Relaxed structures from a DFT study of an adatom of Cl on free-standing monolayer MoS2 (2H) under 4% biaxial tension

They can include metastable forms and reference structures, such as a clean host or a free molecule. Learned potentials proposed many of the starting structures, and made any amorphous part.

A slab (ClMo36S72, net moment 1 μB), relaxed in rev-vdW-DF2:
109
Lattice="19.7809 0 0 -9.8905 17.1308 0 0 0 19" pbc="T T F"
S -0.002 1.907 6.791
S 3.299 1.908 6.79
S 6.595 1.904 6.792
S 9.891 1.904 6.791
S 13.187 1.904 6.792
S 16.484 1.904 6.793
S -1.648 4.761 6.792
S 1.649 4.759 6.793
S 4.946 4.761 6.792
S 8.243 4.759 6.791
S 11.539 4.758 6.791
S 14.836 4.759 6.792
S -3.296 7.614 6.792
S 0.001 7.614 6.792
S 3.297 7.614 6.792
S 6.594 7.614 6.792
S 9.891 7.613 6.791
S 13.188 7.613 6.791
S -4.943 10.467 6.791
S -1.647 10.469 6.792
S 1.649 10.469 6.792
S 4.945 10.469 6.792
S 8.241 10.467 6.792
S 11.539 10.468 6.792
S -6.591 13.32 6.789
S -3.296 13.324 6.793
S 0.001 13.324 6.792
S 3.297 13.324 6.792
S 6.594 13.324 6.793
S 9.888 13.32 6.79
S -8.242 16.179 6.787
S -4.94 16.179 6.789
S -1.646 16.178 6.791
S 1.649 16.179 6.792
S 4.943 16.178 6.792
S 8.238 16.179 6.791
Mo 3.307 0.005 8.317
Mo 6.597 -0.001 8.319
Mo 9.892 0 8.32
Mo 13.187 0 8.32
Mo 16.481 -0.001 8.321
Mo 19.772 0.005 8.319
Mo -1.649 2.859 8.321
Mo 1.649 2.855 8.321
Mo 4.946 2.858 8.32
Mo 8.243 2.856 8.32
Mo 11.539 2.855 8.32
Mo 14.835 2.856 8.32
Mo -3.297 5.711 8.32
Mo 0 5.711 8.321
Mo 3.298 5.711 8.321
Mo 6.594 5.711 8.32
Mo 9.891 5.71 8.32
Mo 13.188 5.71 8.32
Mo -4.945 8.565 8.32
Mo -1.648 8.565 8.32
Mo 1.649 8.565 8.321
Mo 4.945 8.565 8.321
Mo 8.242 8.565 8.32
Mo 11.539 8.565 8.319
Mo -6.59 11.418 8.319
Mo -3.296 11.42 8.32
Mo 0 11.42 8.321
Mo 3.297 11.42 8.321
Mo 6.593 11.42 8.321
Mo 9.888 11.418 8.32
Mo -4.945 14.276 8.32
Mo -1.647 14.275 8.32
Mo 1.649 14.275 8.321
Mo 4.945 14.276 8.321
Mo 8.243 14.276 8.321
Mo 11.54 14.264 8.317
S 3.301 1.908 9.85
S 6.595 1.904 9.848
S 9.891 1.904 9.849
S 13.187 1.904 9.849
S 16.483 1.904 9.849
S -1.649 4.761 9.85
S 1.649 4.759 9.85
S 4.946 4.761 9.849
S 8.243 4.759 9.849
S 11.539 4.759 9.848
S 14.835 4.759 9.849
S -3.297 7.614 9.849
S 0 7.614 9.85
S 3.297 7.614 9.85
S 6.594 7.614 9.849
S 9.891 7.613 9.848
S 13.187 7.613 9.848
S -4.943 10.467 9.849
S -1.648 10.469 9.849
S 1.649 10.469 9.849
S 4.945 10.469 9.85
S 8.241 10.467 9.849
S 11.54 10.467 9.848
S -6.591 13.318 9.849
S -3.296 13.324 9.849
S 0.001 13.324 9.849
S 3.297 13.324 9.85
S 6.594 13.324 9.85
S 9.889 13.318 9.85
S -8.238 16.177 9.794
S -4.939 16.18 9.849
S -1.646 16.179 9.849
S 1.648 16.179 9.849
S 4.943 16.178 9.85
S -0.003 1.909 9.851
S 8.236 16.179 9.851
Cl -8.117 16.113 12.213

A slab (ClMo36S72, charge -1), relaxed in rev-vdW-DF2:
109
Lattice="19.7809 0 0 -9.8905 17.1308 0 0 0 19" pbc="T T F"
S -0.009 1.9 6.804
S 3.294 1.898 6.804
S 6.593 1.9 6.808
S 9.892 1.9 6.81
S 13.19 1.897 6.808
S 16.492 1.9 6.806
S -1.649 4.755 6.817
S 1.641 4.761 6.807
S 4.942 4.757 6.807
S 8.243 4.756 6.809
S 11.543 4.757 6.81
S 14.842 4.76 6.81
S -3.294 7.612 6.816
S -0.003 7.613 6.815
S 3.293 7.615 6.81
S 6.591 7.615 6.808
S 9.893 7.614 6.808
S 13.192 7.614 6.811
S -4.942 10.469 6.813
S -1.648 10.468 6.815
S 1.646 10.47 6.813
S 4.941 10.471 6.808
S 8.242 10.472 6.805
S 11.543 10.47 6.807
S -6.592 13.326 6.81
S -3.296 13.323 6.813
S 0 13.323 6.814
S 3.296 13.327 6.813
S 6.588 13.329 6.804
S 9.895 13.329 6.802
S -8.246 16.182 6.811
S -4.947 16.177 6.811
S -1.648 16.177 6.812
S 1.651 16.178 6.814
S 4.949 16.182 6.814
S 8.241 16.19 6.802
Mo 3.294 -0.001 8.338
Mo 13.19 -0.001 8.342
Mo 16.493 0.005 8.344
Mo 19.772 0.005 8.341
Mo 18.133 2.845 8.346
Mo 1.64 2.85 8.322
Mo 4.943 2.852 8.333
Mo 8.242 2.852 8.337
Mo 11.541 2.852 8.336
Mo 14.844 2.85 8.326
Mo -3.295 5.708 8.344
Mo -0.002 5.709 8.342
Mo 3.293 5.709 8.334
Mo 6.592 5.709 8.334
Mo 9.892 5.709 8.336
Mo 13.191 5.709 8.337
Mo -4.943 8.566 8.342
Mo -1.648 8.566 8.344
Mo 1.646 8.566 8.341
Mo 4.943 8.567 8.336
Mo 8.242 8.567 8.333
Mo 11.541 8.567 8.336
Mo -6.592 11.422 8.338
Mo -3.296 11.421 8.342
Mo -0.001 11.421 8.342
Mo 3.296 11.422 8.339
Mo 6.593 11.424 8.332
Mo 9.892 11.424 8.33
Mo -8.243 14.279 8.336
Mo -4.945 14.275 8.339
Mo -1.648 14.275 8.341
Mo 1.648 14.275 8.342
Mo 4.946 14.278 8.339
Mo 8.242 14.286 8.32
Mo -3.298 17.129 8.338
Mo 0.001 17.129 8.34
S -0.011 1.895 9.884
S 3.287 1.903 9.862
S 6.59 1.903 9.864
S 9.892 1.903 9.866
S 13.197 1.903 9.866
S 16.497 1.896 9.887
S 1.645 4.749 9.864
S 14.84 4.749 9.867
S -1.648 4.751 9.874
S 4.942 4.756 9.861
S 8.242 4.758 9.863
S 11.542 4.756 9.864
S -3.296 7.612 9.872
S 0 7.612 9.871
S 3.296 7.611 9.865
S 6.593 7.614 9.862
S 9.891 7.615 9.862
S 13.188 7.612 9.867
S -4.946 10.47 9.868
S -1.649 10.47 9.871
S 1.649 10.469 9.869
S 4.947 10.472 9.864
S 8.243 10.474 9.859
S 11.537 10.473 9.863
S -6.596 13.326 9.866
S -3.297 13.325 9.869
S 0 13.324 9.871
S 3.299 13.326 9.869
S 6.6 13.332 9.862
S 9.886 13.333 9.86
S -8.249 16.183 9.868
S -4.948 16.179 9.867
S -1.649 16.179 9.868
S 1.651 16.179 9.869
S 4.953 16.182 9.872
S 8.243 16.192 9.882
Cl 18.138 0.951 12.198
